First-principles data

MgZn2Te3 (P3m1), at 2 GPa
functional: HSE06@PBE
computed band-gap energy: 2.2 eV